First-principles data

- gas-phase ion-pair formation e⁻ + ZnEt(nPr) → Zn(nPr)⁺ + C2H5⁻ + e⁻: ωB97M-V//ωB97X-D3(BJ) (remark: not checked against measurements) thermochemical threshold at 0 K 9.91 eV
- dissociative ionization of gas-phase BH2F by electron impact to give BH2⁺ + F + 2e⁻: CCSD(T)//ωB97X-D3(BJ) (remark: not checked against measurements) thermochemical threshold at 0 K 15.48 eV
- gas-phase ion-pair formation e⁻ + ZrCl2(NMe2)2 → ZrCl2(NMe2)⁺ + NMe2⁻ + e⁻: B2GP-PLYP-D3(BJ)//ωB97X-D3(BJ) (remark: not checked against measurements) thermochemical threshold at 0 K 10.21 eV
- gas-phase dissociative ionization e⁻ + Mo(NtBu)2Cl2 → Mo(NtBu)Cl2⁺ + NtBu + 2 e⁻: PBE0-D3(BJ)//ωB97X-D3(BJ) (remark: not checked against measurements; the double hybrid and the other functionals disagree) thermochemical threshold at 0 K 12.12 eV
- the gas-phase dissociative ionization e⁻ + SiH2(NiPr2) → SiH2 + NiPr2⁺ (rearranged) + 2 e⁻: ωB97M-V//ωB97X-D3(BJ) (remark: not checked against measurements) thermochemical threshold at 0 K 7.90 eV
- the gas-phase dissociative ionization e⁻ + InMe(O2CH) → In(O2CH) + CH3⁺ + 2 e⁻: ωB97M-V//ωB97X-D3(BJ) (remark: not checked against measurements) thermochemical threshold at 0 K 10.48 eV
- gas-phase dissociative ionization e⁻ + Ag(PMe3) → Ag⁺ + PMe3 + 2 e⁻: ωB97M-V//ωB97X-D3(BJ) (remark: not checked against measurements; unsure, as CCSD(T) disagrees) thermochemical threshold at 0 K 7.72 eV
- gas-phase ion-pair dissociation e⁻ + MoCl5(OH) → MoCl4(OH)⁺ + Cl⁻ + e⁻: PBE0-D3(BJ)//ωB97X-D3(BJ) (remark: not checked against measurements) thermochemical threshold at 0 K 6.75 eV
- electron-induced breakup of a free Te(NH2) molecule into atomic tellurium, the NH2⁺ cation and 2 outgoing electrons: PBE0-D3(BJ)//ωB97X-D3(BJ) (remark: not checked against measurements) thermochemical threshold at 0 K 13.36 eV
- electron-impact dissociative attachment of GeH2I2 gas forming GeHI2 and H⁻: B2GP-PLYP-D3(BJ)//ωB97X-D3(BJ) (remark: not checked against measurements) thermochemical threshold at 0 K 2.63 eV
- gas-phase dissociative ionization e⁻ + MoMe → Mo + CH3⁺ + 2 e⁻: ωB97M-V//ωB97X-D3(BJ) (remark: not checked against measurements) thermochemical threshold at 0 K 11.81 eV
- the gas-phase dissociative electron attachment e⁻ + AlH2(nPr) → AlH(nPr)⁻ + H: ωB97M-V//ωB97X-D3(BJ) (remark: not checked against measurements) thermochemical threshold at 0 K 2.60 eV
- dissociative ionization of gas-phase SnF2Cl by electron impact to give SnFCl⁺ + F + 2e⁻: PBE0-D3(BJ)//ωB97X-D3(BJ) (remark: not checked against measurements) thermochemical threshold at 0 K 13.04 eV
- dipolar dissociation (DD) channel e⁻ + Cd(OH)2 → [OH]⁻ + [Cd(OH)]⁺ + e⁻ (gas phase): B2GP-PLYP-D3(BJ)//ωB97X-D3(BJ) (remark: not checked against measurements) thermochemical threshold at 0 K 10.08 eV
- gas-phase dissociative ionization e⁻ + SiPh → Si⁺ + Ph + 2 e⁻: PBE0-D3(BJ)//ωB97X-D3(BJ) (remark: not checked against measurements) thermochemical threshold at 0 K 11.72 eV
- Cl⁺ fragment ion production via e⁻ + HOCl → OH + Cl⁺ + 2e⁻ in the gas phase: B2GP-PLYP-D3(BJ)//ωB97X-D3(BJ) (remark: not checked against measurements) thermochemical threshold at 0 K 15.09 eV
- gas-phase ion-pair formation e⁻ + (CH2SiH2)3 → C3H11Si3⁺ (SMILES [CH]1[SiH2]C[SiH2]C[SiH2]1) (rearranged) + H⁻ + e⁻, parent molecule: 1,3,5-trisilacyclohexane: CCSD(T)//ωB97X-D3(BJ) (remark: not checked against measurements) thermochemical threshold at 0 K 9.40 eV
- gas-phase dissociative ionization e⁻ + SiMeF → SiMe⁺ + F + 2 e⁻: B2GP-PLYP-D3(BJ)//ωB97X-D3(BJ) (remark: not checked against measurements) thermochemical threshold at 0 K 13.21 eV
- electron-impact ion-pair formation from gas-phase Mo(O2CH) giving Mo⁺ + O2CH⁻: ωB97M-V//ωB97X-D3(BJ) (remark: not checked against measurements) thermochemical threshold at 0 K 7.21 eV
- the gas-phase ion-pair formation e⁻ + FeCp(CO)2 → FeCp(CO)⁻ + CO⁺ + e⁻: r2SCAN-D4//ωB97X-D3(BJ) (remark: not checked against measurements) thermochemical threshold at 0 K 14.94 eV
- the gas-phase ion-pair formation e⁻ + Sn(iPr)(NMe2) → Sn(iPr)⁺ + NMe2⁻ + e⁻: r2SCAN-D4//ωB97X-D3(BJ) (remark: not checked against measurements) thermochemical threshold at 0 K 8.80 eV
- electron-impact ion-pair formation from gas-phase CoOBr2 giving rearranged CoOBr⁺ and Br⁻: PBE0-D3(BJ)//ωB97X-D3(BJ) (remark: not checked against measurements) thermochemical threshold at 0 K 8.20 eV
- gas-phase dissociative electron attachment e⁻ + PH2(NEt2) → PH2 + NEt2⁻: r2SCAN-D4//ωB97X-D3(BJ) (remark: not checked against measurements) thermochemical threshold at 0 K 1.81 eV
- Cl⁺ fragment ion production via e⁻ + OsOCl2 → OsOCl + Cl⁺ + 2e⁻ in the gas phase: PBE0-D3(BJ)//ωB97X-D3(BJ) (remark: not checked against measurements; includes a large, rough spin-orbit shift) thermochemical threshold at 0 K 16.76 eV